Simulation summary

[r²SCAN] NbTiB4 (niobium titanium boride) [P6/mmm]: cell volume per atom = 8.9 Å³/atom